optB88-vdW gives WMo2ReSe8 in Pmm2 (-2% biaxial strain in the (010) plane) a density of states within about 0.4 eV of the Fermi level of 0.216 states/eV per atom, an energy relative to the unstrained cell of 9.393 meV/atom and a mean in-plane stress, positive in tension of -3.770 GPa. DFT-PBE predicts that TiHfSbP in P6<sub>3</sub>mc, no. 186 has a density of states within about 0.4 eV of the Fermi level of 0.374 states/eV per atom. DFT-PBE gives CoMnSb<sub>6</sub> in C2/m, no. 12 a density of states within about 0.4 eV of the Fermi level of 0.449 states/eV per atom, a spin polarisation near the Fermi level of -74.32 % and a largest spin moment on one atom of 2.136 μB. PBE+D3(BJ) gives BiAu in P4/mmm, no. 123 a density of states within about 0.4 eV of the Fermi level of 0.425 states/eV per atom and a highest zone-centre vibration of the computed cell of 94.91 cm⁻¹. DFT-PBE gives Pb<sub>2</sub>Ca in P6<sub>3</sub>/mmc, no. 194 (lattice fixed to that of CaIn<sub>2</sub>) a density of states within about 0.4 eV of the Fermi level of 0.456 states/eV per atom. DFT-r2SCAN gives Al<sub>3</sub>In<sub>3</sub>N<sub>5</sub>P in P3m1, no. 156 a density of states within about 0.4 eV of the Fermi level of 0.097 states/eV per atom. DFT (LDA) predicts that Al<sub>2</sub>Zn<sub>3</sub>Ge<sub>3</sub>N<sub>8</sub> in Cmm2, no. 35 ((001) plane strained biaxially by +0.75%) has a density of states within about 0.4 eV of the Fermi level of 0.024 states/eV per atom. DFT-PBE predicts that TaZn2 in P63/mmc (+2% biaxial strain in the (0001) plane, other dimensions held) (remark: doubtful) has a density of states within about 0.4 eV of the Fermi level of 0.519 states/eV per atom. DFT-PBE predicts that rock-salt HfN in Fm-3m has a density of states within about 0.4 eV of the Fermi level of 0.281 states/eV per atom. r2SCAN+D3(BJ) predicts that Mo<sub>3</sub>TaS<sub>8</sub> in Imm2, no. 44 (+4.5% (010) biaxial strain, out-of-plane dimension fixed) has a density of states within about 0.4 eV of the Fermi level of 0.240 states/eV per atom, an energy relative to the unstrained cell of 59.23 meV/atom and a mean in-plane stress, positive in tension of 10.87 GPa. DFT (LDA) gives GaW<sub>4</sub>S<sub>8</sub> in F-43m, no. 216 (remark: doubtful: the average over energy may be far from the value at the Fermi level itself, and can even change the other way) a density of states within about 0.4 eV of the Fermi level of 0.374 states/eV per atom. DFT-PBE predicts that Ni<sub>3</sub>La<sub>7</sub> in P6<sub>3</sub>mc, no. 186 ((10-10) plane strained biaxially by +1%) has a density of states within about 0.4 eV of the Fermi level of 1.175 states/eV per atom, an energy relative to the unstrained cell of 0.902 meV/atom and a mean in-plane stress, positive in tension of 0.574 GPa. DFT-PBEsol predicts that LiFe6Ge3Si in R3m (-1.2% uniaxial strain along [0001]) has a density of states within about 0.4 eV of the Fermi level of 0.770 states/eV per atom, a spin polarisation near the Fermi level of -40.58 % and a largest spin moment on one atom of 1.831 μB. rVV10 predicts that WTe<sub>2</sub> in Pa-3, no. 205 has a density of states within about 0.4 eV of the Fermi level of 1.348 states/eV per atom, a shear modulus (Hill average) of 43.54 GPa, a Young's modulus (Hill average) of 113.2 GPa, an energy relative to the Pmn21 structure of 476.0 meV/atom, a Poisson's ratio (Hill average) of 0.300 and a longitudinal speed of sound in a polycrystal of 4.030 km/s. In the lab, WTe2 (Pmn21) shows a Young's modulus of 149.1 GPa (monolayer). AM05 gives SrSiP in R3, no. 146 (remark: doubtful: the average over energy may be far from the value at the Fermi level itself, and can even change the other way) a density of states within about 0.4 eV of the Fermi level of 0.403 states/eV per atom. PBE+D3(BJ) predicts that W<sub>2</sub>NbTaS<sub>8</sub> in Pmm2, no. 25 has a density of states within about 0.4 eV of the Fermi level of 0.415 states/eV per atom. optB88-vdW gives Zn<sub>2</sub>Ti<sub>3</sub>TaSi<sub>2</sub> in Fmm2, no. 42 a density of states within about 0.4 eV of the Fermi level of 0.644 states/eV per atom. DFT-PBE predicts that TiCo6Ge6 in P6/mmm (+2% biaxial strain in the (11-20) plane) has a density of states within about 0.4 eV of the Fermi level of 0.843 states/eV per atom, an energy relative to the unstrained cell of 11.93 meV/atom and a mean in-plane stress, positive in tension of 6.533 GPa. DFT (LDA) gives SiC in Pmm2, no. 25 a density of states within about 0.4 eV of the Fermi level of 0.130 states/eV per atom. DFT-r2SCAN predicts that V<sub>2</sub>In<sub>2</sub>O<sub>3</sub>S<sub>3</sub> in C2, no. 5 (spin-restricted) has a density of states within about 0.4 eV of the Fermi level of 0.556 states/eV per atom. DFT-PBEsol predicts that NiCoSi<sub>4</sub> in C2/m, no. 12 (+3% uniaxial deformation along [001]) has a density of states within about 0.4 eV of the Fermi level of 0.205 states/eV per atom. rVV10 gives potassium graphite (KC<sub>8</sub>) (remark: doubtful) a density of states within about 0.4 eV of the Fermi level of 0.195 states/eV per atom. PBE+D3(BJ) predicts that Sn<sub>2</sub>S<sub>2</sub>SeTe in P3m1, no. 156 (-1% uniaxial deformation along [0001]) has a density of states within about 0.4 eV of the Fermi level of 0.262 states/eV per atom, an energy relative to the unstrained cell of 0.276 meV/atom and a uniaxial stress, positive in tension of -0.295 GPa. DFT-PBEsol predicts that SnRuZrBa<sub>3</sub>O<sub>9</sub> in Amm2, no. 38 has a density of states within about 0.4 eV of the Fermi level of 0.220 states/eV per atom, a spin polarisation near the Fermi level of -43.55 % and a largest spin moment on one atom of 1.396 μB. r2SCAN+rVV10 gives W<sub>2</sub>GeSiTe<sub>8</sub> in Pmmm, no. 47 a density of states within about 0.4 eV of the Fermi level of 0.800 states/eV per atom. optB88-vdW predicts that AlTi<sub>6</sub>SiC<sub>4</sub> in P-6m2, no. 187 (at 8 gigapascals) has a density of states within about 0.4 eV of the Fermi level of 0.305 states/eV per atom. DFT-PBEsol gives AlCuAg<sub>2</sub> in Cm, no. 8 (ordering with Cm symmetry, 50% of pairs unlike) a density of states within about 0.4 eV of the Fermi level of 0.258 states/eV per atom. WC gives Mo<sub>3</sub>WHf<sub>2</sub>N<sub>6</sub> in P3m1, no. 156 (at 1.5 gigapascals) a density of states within about 0.4 eV of the Fermi level of 0.398 states/eV per atom. PBE+D3(BJ) predicts that LiC12 in P6/mmm (+1.2% uniaxial strain along [1-100]) has a density of states within about 0.4 eV of the Fermi level of 0.129 states/eV per atom, an energy relative to the unstrained cell of 3.582 meV/atom and a uniaxial stress, positive in tension of 11.31 GPa. revTPSS gives VSi<sub>5</sub>C<sub>6</sub> in P-4m2, no. 115 (at 2.5 gigapascals) a density of states within about 0.4 eV of the Fermi level of 0.174 states/eV per atom. rev-vdW-DF2 predicts that W2Zr2S5Se3 in P3m1 has a density of states within about 0.4 eV of the Fermi level of 0.267 states/eV per atom. DFT-PBE gives PbSi<sub>3</sub>C<sub>2</sub>Ge<sub>2</sub> in Pm, no. 6 a density of states within about 0.4 eV of the Fermi level of 0.204 states/eV per atom.